Calculated properties

We ran r2SCAN+rVV10 on a top Sc atom (originally bonded to 5 F) carrying 2 NMe2 (the surface has 2 F fewer) on fivefold site of ScF3(100) (1.62 nm² cell) (remark: a state may be metastable) and found that its atoms-in-molecules (AIM) Bader charge of Sc is 2.19 e, its overall QTAIM (Bader) charge of the ligands is -1.20 e, its outward atomic displacement of Sc is 0.10 angstrom, its d_min(Sc–surface) is 2.02 angstrom and its number of remaining Sc–surface bonds is 4. When the antiphase domain boundary on (110) in InAs [No. 216] (after sliding sideways from the ideal structure, under 3% tensile strain along the plane's normal, counting the work against that constant stress) is calculated with r2SCAN (remark: not checked against measurements), the fault energy per unit area is 426 mJ/m². When AlCl3(ads) on Al3Ta(110) with Al termination is calculated with optB88-vdW//rev-vdW-DF2 (remark: the same calculation in rev-vdW-DF2 missed its lab check on binding energies), the adsorption free energy in the harmonic approximation at 200 °C and 10 Pa is -1.04 eV, the adsorption free energy in the harmonic approximation at 300 °C and 10 Pa is -0.78 eV and the adsorption free energy in the harmonic approximation at 400 °C and 10 Pa is -0.54 eV. We ran r2SCAN-D4//rev-vdW-DF2 on the sublimation 1/2 Al2(C6H14NO)2(Me)4(s) → AlC8H20NO(g) (C6H14NO has SMILES CNCC(C)(C)C[O-]) (molecular crystal, space group P21/c, 2 formula units per primitive cell) (remark: the same calculation in rev-vdW-DF2 missed its lab check on differences between like compounds) and found that its magnitude of the static lattice energy (vibrations neglected) is 129.4 kJ mol⁻¹ and its ΔH_subl at 298 K (est., static energy less 2RT) is 124.4 kJ mol⁻¹. We ran r2SCAN on an In atom (bonded to 5 O at 2.06 to 2.43 Å) in amorphous multicomponent oxide with In, Ga and Zn cations in a mole ratio of 2:1:1 (defect-free, quenched sample 3) (remark: such values missed their lab check, which had only other elements; a learned potential made the glass) and found that its ¹¹⁵In C_Q is 230 MHz and its asymmetry parameter η of the electric field gradient tensor is 0.38. We ran PBEsol (partly with r2SCAN force constants) + T-matrix and Boltzmann transport on In on Zr's site in monoclinic ZrO2 [P21/c] (charge -1, no free-carrier scattering, 1e20 defects/cm³) (remark: the same calculation in r2SCAN missed its lab check on dopants that give free carriers; the defect's scattering is probably a little low; the host's anharmonic force constants fit less well than usual) and found that its average defect scattering rate of 1.5 THz phonons from the force-constant difference alone is 0.81 ns⁻¹, its average defect scattering rate of 2 THz phonons from the force-constant difference alone is 2.6 ns⁻¹, its average defect scattering rate of 3 THz phonons from the force-constant difference alone is 17 ns⁻¹, its average defect scattering rate of 4 THz phonons from the force-constant difference alone is 29 ns⁻¹, its average defect scattering rate of 6 THz phonons from the force-constant difference alone is 30 ns⁻¹ and its average defect scattering rate of 8 THz phonons from the force-constant difference alone is 47 ns⁻¹. When Ge on Al's site next to Si on Al's site in alpha-Al2O3 [R-3c] (charge -2, atom: Si with 3 O at 1.63 Å and 1 Ge at 2.21 Å, part of the defect) is calculated with r2SCAN, the ground-state Bader charge of Si is 2.54 e. When the reaction RuOF4(g) + 2 HCHO(g) → Ru(s) + CO2(g) + CO(g) + 4 HF(g) is calculated with ωB97M(2) with measured sublimation enthalpies (remark: the same calculation in ωB97M-V missed its lab check), the reaction enthalpy ΔH at T = 298 K is -6.15 eV. When Li(i) in C-type Sc2O3 is calculated with HSE06 (remark: a lower state may be missing; the carriers may be the host's own; a further charge may be stable; this method missed its lab check), the most positive stable charge state is 1 e and the minimum stable charge state is 0.00 e. When an O atom (bonded to 4 Zn; 2.88 Å from the defect) at interstitial H (charge +1; as a hydroxyl; nearest metals Zn at 2.3 Å, Zn at 2.4 Å, Zn at 2.5 Å, Zn at 2.7 Å and Zn at 2.7 Å) in amorphous oxide of Ga and Zn in the atomic ratio 1:5 is calculated with HSE06 on r2SCAN geometries (remark: such values missed their lab check; a learned potential made the glass; includes a lasting rearrangement of the glass), the oxygen-17 quadrupolar coupling C_Q is 1.83 MHz. We ran HISS + transition-state theory with a kT/h prefactor on an O vacancy near the interface of amorphous Al2O3 on ZnO(11-20) (2.1 Å into the amorphous Al2O3 from interface 1, total charge +1, reaction: H in the O vacancy → the vacancy + H on a nearby anion) (remark: one path at one site in one model; an end point may not be fully relaxed; not checked against measurements) and found that its log10 k_f (k_f in s⁻¹, ZPE-corrected) at 125 °C is -23.9 and its log10 k_f (k_f in s⁻¹, ZPE-corrected) at 400 °C is -8.6. When the reaction H* + H* → H2(g) (recombinative desorption) at neighbouring atoms of two dimers in one row (Ge-H and Ge-H) on Si(001) 2×1 surface with the first layer replaced by Ge, without co-adsorbates (2.36 nm² cell) is calculated with transition-state theory on r2SCAN+rVV10 (remark: this method missed its lab check on barriers; a state with two lone dangling bonds may have a lower, spin-polarized form), the log₁₀ of the first-order rate constant for crossing the barrier from the start of the path, in s⁻¹, at 400 °C is 2.7, the log₁₀ of the first-order rate constant for crossing the barrier from the start of the path, in s⁻¹, at 600 °C is 5.1, the log₁₀ of the first-order rate constant for crossing the barrier from the start of the path, in s⁻¹, at 800 °C is 6.7 and the log₁₀ of the first-order rate constant for crossing the barrier from the start of the path, in s⁻¹, at 1000 °C is 7.7. We ran scalar-relativistic PBE0 on an isolated neutral Ir–Ir atom pair (lowest electronic state found, relative to the separate atoms) (remark: not checked against measurements) and found that its pair potential V(r) at r = 0.45 Å is 7767.1 eV, its pair potential V(r) at r = 0.5 Å is 5424.9 eV, its pair potential V(r) at r = 0.6 Å is 2763.3 eV, its pair potential V(r) at r = 0.7 Å is 1520.6 eV, its pair potential V(r) at r = 0.8 Å is 871.8 eV and its pair potential V(r) at r = 0.9 Å is 512.8 eV. When As(B) in zinc blende BP [No. 216] (neutral) is calculated with r2SCAN (remark: rough, as its electronic state depends on the k-points), the shortest As–P interatomic distance is 2.27 angstrom, the radial force constant of the shortest As–P pair is 11.7 eV/Å², the arsenic–phosphorus separation for the 2nd through 4th closest neighboring phosphorus atoms is 2.29 angstrom and the k_stretch(As–P) for the 2nd–4th closest P atoms to As is 8.8 eV/Å². We ran HSE06 on r2SCAN geometries on a Zn atom (bonded to 4 O at 1.92 to 2.03 Å) in InGaZnO4 (amorphous, low density, 5.53 g/cm³) (defect-free, quenched sample 3) (remark: such values missed their lab check; a learned potential made the glass; the sign means little, as η is near 1) and found that its ⁶⁷Zn NMR quadrupolar coupling parameter C_Q is -15.3 MHz. When the gas-phase reaction TaHCl4 → TaHCl3 + Cl is calculated with CCSD(T)//PBE0-D3(BJ), the DH_298 (bond dissociation enthalpy) is 381.7 kJ mol⁻¹. We ran rev-vdW-DF2 on CH3CHCH2(ads) → CH2CHCH2(ads) + H(ads) on RhAl(110) with mixed Al/Rh termination and found that its C-H bond length in the transition state (breaking bond) is 1.55 angstrom, its TS imaginary mode frequency with a frozen slab (absolute value) is 877 cm^-1, its net QTAIM charge on the adsorbate in the transition state is -0.20 e and its ΔZPE‡ (forward) is -0.15 eV. We ran r2SCAN-D4//ωB97X-D3(BJ) on the gas-phase dissociative ionization e⁻ + (CH2SiH3)2 → SiH3CH2CH2⁺ + SiH3 + 2 e⁻ (parent molecule: 1,4-disilabutane) (remark: not checked against measurements) and found that its 0 K thermochemical threshold energy is 10.36 eV. We ran LDA on polar o-ZrO2 with 6.25% of the cations replaced by Ba and 3.12% of the O sites left vacant as compensation ((001) film at -2% biaxial strain, one quasi-random Zr30Ba2O62 cell) (remark: not checked against measurements) and found that its calculated energy band gap (counting any defect levels) is 3.64 eV. We ran LAK on r2SCAN geometries on a Zn atom (bonded to 5 O; 3.73 Å from the defect) at an O vacancy holding one H (charge +1; as H on metal; the missing O was bonded to 2 In and 1 Zn; nearest metals In at 2.0 Å, Zn at 2.1 Å, In at 2.1 Å, Ga at 3.5 Å and In at 3.5 Å) in amorphous In-Ga-Zn oxide (In:Ga:Zn = 4:2:3) (remark: such values missed their lab check; a learned potential made the glass) and found that its ⁶⁷Zn NMR quadrupolar coupling parameter C_Q is 21.4 MHz. When wurtzite Al0.75Sc0.25N with oxygen substituted on 6.25% of anion sites and a compensating cation-vacancy concentration of 2.08% of cation sites ((0001) film at 0% biaxial strain, one quasi-random Al35Sc12N45O3 cell) is calculated with r2SCAN (remark: the same calculation in r2SCAN+rVV10 missed its lab check), the thickness-extensional coupling factor squared, k_t² is 13.1 %. When the oxidative addition of CH4 to Ir(acac)(CO) to form IrH(acac)(CH3)(CO) in the gas phase (acac: acetylacetonate) is calculated with ωB97M-V//ωB97X-D3(BJ), the Eckart transmission coefficient for the highest-energy transition state at 100 °C is 1, the Eckart transmission coefficient for the highest-energy transition state at 200 °C is 1, the Eckart transmission coefficient for the highest-energy transition state at 300 °C is 1 and the Eckart transmission coefficient for the highest-energy transition state at 400 °C is 1. When wurtzite-structure AlN containing 16.7 at.% magnesium and 8.33 at.% tantalum relative to total cations ((0001) film at +3% biaxial strain, one quasi-random Al36Mg8Ta4N48 cell) is calculated with r2SCAN (remark: not checked against measurements), the longitudinal wave velocity along the c axis at constant electric displacement is 8.25 km s⁻¹. We ran HISS on a regular O atom near the interface of amorphous Al2O3 on amorphous InGaZn4O7 (3.7 Å into the amorphous InGaZn4O7 from interface 1, total charge +1, reaction: O-H → H on another O, sought towards the channel's middle) (remark: one path at one site in one model; the reactants have a lower arrangement; not checked against measurements) and found that its forward reaction barrier is 0.26 eV and its energy change of the reaction (products minus reactants) is 0.04 eV.